Calculated properties

Q: What does HSE06 ΔSCF on r2SCAN+rVV10 geometries give for an N atom (in C5H15N2Si; bonded to 2 C and Si; accepting an H bond from O) of the adsorbed product of the step O-H* + SiMe2(NMe2)2 → O-SiMe(NMe2)2* + CH4 on α-cristobalite SiO2(101) with 4.9 single silanols per nm² (coverage 0.61 per nm²) (remark: its lab check passed, but had no case like this; the product may have lower forms)?
A: The N 1s core ionization energy (relative to the vacuum level of the surface with no adsorbate, calibrated using one experimental peak) is 404.48 eV.

Task: estimate the r2SCAN ΔSCF on r2SCAN+rVV10 geometries result for a surface N atom (bonded to 3 Al, and to Zr of the adsorbate; level with the adsorbate-free surface's top heavy atom; one of 2 alike) beside intact adsorbed ZrCl4 on bare AlN (10$\bar{1}$0) substrate (1.08 nm⁻² coverage) (remark: its lab check passed, but had no case like this).
Answer: N 1s core ionization energy (relative to the vacuum level of the surface with no adsorbate, calibrated using one experimental peak) 401.44 eV, N 1s binding energy shift relative to the substrate peak 0.33 eV, N 1s XPS shift due to initial-state effects, measured from the substrate's own peak 0.52 eV and N 1s XPS shift due to final-state effects, measured from the substrate's own peak -0.19 eV

Q: What does r2SCAN ΔSCF on r2SCAN+rVV10 geometries give for an N atom (in C12H30HfN3; bonded to 2 C and Hf; accepting an H bond from N; one of 3 alike) of the adsorbed product of the step N-H* + Hf(NEt2)4 → N-Hf(NEt2)3* + HNEt2 on NH$_2$/NH-terminated β-Si$_3$N$_4$(0001) with 6.0 NH$_2$ nm⁻² and 6.0 NH nm⁻² (0.67 nm⁻² coverage) (remark: its lab check passed, but had no case like this; the product may have lower forms)?
A: The N 1s core ionization energy (relative to the vacuum level of the surface with no adsorbate, calibrated using one experimental peak) is 401.22 eV, the N 1s binding energy shift relative to the substrate peak is 0.80 eV, the N 1s XPS shift due to initial-state effects, measured from the substrate's own peak is 0.65 eV and the N 1s XPS shift due to final-state effects, measured from the substrate's own peak is 0.15 eV.

Task: estimate the PBEsol ΔSCF on r2SCAN+rVV10 geometries result for an N atom (bonded to N) of intact adsorbed N2O on bare, unpassivated ($\bar{1}$11) surface of the monoclinic polymorph of HfO$_2$ (0.76 nm⁻² coverage) (remark: its lab check passed, but had no case like this; less sure, as electrons probably drifted into a level that the hole pulls down).
Answer: N 1s core ionization energy (relative to the vacuum level of the surface with no adsorbate, calibrated using one experimental peak) 407.33 eV

Q: What does RPBE ΔSCF on r2SCAN+rVV10 geometries give for an N atom (in C6H18N3Sn; bonded to 2 C and Sn) of reacted Sn(NMe2)4 (split into C6H18N3Sn (on Ti) and C2H6N (on Ti)) on bare TiN(100) (coverage 0.86 per nm²) (remark: its lab check passed, but had no case like this; other products may be lower; the hole is probably overscreened in this small cell; a charge-transfer final state, so the main line may lie higher)?
A: The N 1s BE (vs. E$_F$, one-point calibration to experiment) is 398.51 eV and the N 1s binding energy shift relative to the substrate peak is 1.29 eV.